DFT results

IrCo14Pt [P4/mmm, #123], neutral Ir antisite on the Co site (site 3 of 5), 32-atom cell, from the pure elements
functional: DFT (PBEsol)
ΔEf: 0.37 eV

YZnAsO [R-3m, #166], neutral Y monovacancy, 32-atom cell
functional: r2SCAN+D3(BJ)
remark: doubtful: the moment doesn't fit the electron count, so bands are partly filled on this k-mesh
net spin magnetization integrated over the cell: 0.625 Bohr magnetons
highest spin moment of any atom: 0.045 Bohr magnetons

Zr2TiSn2Se10 [P3m1, #156], neutral Zr antisite on the Sn site (site 1 of 2), 45-atom cell
functional: HSE06+D3(BJ)
computed largest eigenvalue gap in the neighborhood of the Fermi level: 0.496 eV
computed ε(lowest unoccupied) − ε(highest occupied): 0.496 eV

Mg2Pb3Se3Te2 [Imm2, #44]
functional: TASK
reciprocal of the direction-averaged inverse hole effective mass: 0.449 m0

Y3Sc4N7 [Immm, #71]
functional: DFT-LDA
computed ε(lowest unoccupied) − ε(highest occupied): 0.000 eV

BaBi2O6 [P-31m], S substituting for O, 1 in 18
functional: HSE06 hybrid DFT
remark: doubtful: it includes the strain energy of another functional's geometry
ΔE_sub: 1.78 eV

Cr3Ir [Pm-3n, #223], substitutional Mg impurity at the Ir site, 25% Mg
functional: r2SCAN+SOC
average DOS within approximately ±0.4 eV of the Fermi level: 1.107 states/eV per atom

V4W3Cr [P4/mmm, #123], neutral vanadium monovacancy (14-fold site), 32-atom cell, from the pure elements
functional: r2SCAN meta-GGA
ΔEf: 4.15 eV

Rb2LiAlF6 [P-3m1, #164], (11-20) surface, 11.7 Å film
functional: r2SCAN+SOC
EA: 1.00 eV

Ir2RhAl8, (001)-oriented slab, about 11 Å thick (on the ordered crystal's own axes), with Ga for the outermost Al
functional: DFT (PBEsol)
average DOS within approximately ±0.2 eV of the Fermi level: 0.247 states/eV per atom

Ti4Ta3VN4 [I4mm, #107]
functional: DFT (PBEsol)
average DOS within approximately ±0.4 eV of the Fermi level: 0.602 states/eV per atom

Zn6S5Se [P1, #1]
functional: DD-r2SCANH
computed largest eigenvalue gap in the neighborhood of the Fermi level: 3.323 eV
computed ε(lowest unoccupied) − ε(highest occupied): 3.323 eV